Calculated properties

silanol-terminated SiO₂(101) in the α-cristobalite structure, αOH = 4.9 OH/nm² (single silanols only), reaction O-WF5* + N2H4 → O-WF4(NHNH2)* + HF (co-reactant's ligand exchange; following O-H* + WF6 → O-WF5* + HF; the grafted W is bonded to one O of the surface), 1.63 nm² supercell by r2SCAN+rVV10 -> W-N distance at the transition state (a bond that the reaction forms) 2.11 Å, H-O distance at the transition state (a bond that the reaction forms) 1.13 Å, H-F distance at the transition state (a bond that the reaction forms) 1.25 Å, N-H distance at the transition state (a bond that the reaction breaks) 1.40 Å, O-H distance at the transition state (a bond that the reaction breaks) 1.10 Å, W-F distance at the transition state (a bond that the reaction breaks) 2.27 Å